Calculated properties

compound & system & functional & remark & result \\
\hline
bare ruthenium(0001) & reaction [C4H11O3P]* + Ru(PhEt)(Et-chd) → [C4H11O3P]Ru(PhEt)* + Et-chd (Ru(PhEt)(Et-chd) = (1-ethyl-1,4-cyclohexadiene)(ethylbenzene)ruthenium) at a full inhibitor layer of butylphosphonic acid (bound by BuPO3H2 → PC4H10O3* + ½ H2; 5.7 per nm²), simulation cell cross-section 1.57 nm² & rev-vdW-DF2//r²SCAN+rVV10 & not checked against measurements; from a constrained structure, not a true saddle; its electronic state is in doubt; the reference layer relaxed to a lower form & apparent barrier (transition state vs. separated reactants) 6.49 eV \\
bare tungsten(110) & reaction HfCpCl3 → Hf(C5H5)Cl2* + Cl* (HfCpCl3 = trichloro(cyclopentadienyl)hafnium) at a full inhibitor layer of acetylacetone (enol) (bound by Hacac → C5H7O2* + ½ H2; 2.7 per nm²), simulation cell cross-section 1.48 nm² & optB88-vdW//r²SCAN+rVV10 & not checked against measurements; from a constrained structure, not a true saddle & apparent barrier (transition state vs. separated reactants) 1.12 eV; activation energy Ea referenced to the adsorbed state 1.79 eV \\
amorphous-phase Si₃N₄ & reaction Si-N + H2S → Si-SH + H-N of one molecule with one Si-N bond, one typical bond, r = 1.65 Å, θ(Si–N–Si) = 129°, nearest neighbors of attacked Si: 4 N, of leaving N: 2 Si & PBE0-D3(BJ) on r²SCAN+rVV10 geometries & barely checked against measurements; a learned potential made the glass; other bonds change too; probably about 0.2 eV too low, to judge by coupled cluster on molecules; the highest of 2 saddles; the attacked bond doesn't fully break; the search may have missed a lower form & transition-state energy relative to the gas-phase molecule and pristine glass 4.14 eV; barrier height from the molecule's lowest-energy configuration adjacent to the bond 0.69 eV \\
low-density non-crystalline SiO₂ & reaction Si-O + HF → Si-F + H-O of one molecule with one Si-O bond, one typical bond, r = 1.62 Å, θ(Si–O–Si) = 129°, nearest neighbors of attacked Si: 4 O, of leaving O: 2 Si & r²SCAN+rVV10 & barely checked against measurements; the glass is a bond-switching model; probably about 0.2 eV too low, to judge by coupled cluster on molecules & transition-state energy relative to the gas-phase molecule and pristine glass 0.85 eV; barrier height from the molecule's lowest-energy configuration adjacent to the bond 1.30 eV \\